Computed values

crystal	symmetry	theory	result
ThOTe	P4/nmm, #129	r²SCAN	calculated gap slope with log volume 2.33 eV; calculated least direct gap slope with log volume 2.33 eV
Cu2AgF8	P21/c, #14	r²SCAN	calculated gap slope with log volume 0.60 eV; calculated least direct gap slope with log volume 0.63 eV; log moment slope with log volume 0.09
NiGeF4	Pmn21, #31	r2SCAN+U	calculated gap slope with log volume 1.66 eV; calculated least direct gap slope with log volume 1.54 eV; log moment slope with log volume 0.01
NaSbP2S6	P21/c	r²SCAN	calculated gap slope with log volume 1.15 eV; calculated least direct gap slope with log volume 0.56 eV
chursinite (Hg3AsO4)	-	r²SCAN	calculated gap slope with log volume 1.78 eV; calculated least direct gap slope with log volume 0.09 eV
AgTe2F9	P-1	r²SCAN	calculated gap slope with log volume 0.57 eV; calculated least direct gap slope with log volume 0.18 eV
MgSb2O10P2	P1, #1	r²SCAN	calculated gap slope with log volume 5.11 eV; calculated least direct gap slope with log volume 4.88 eV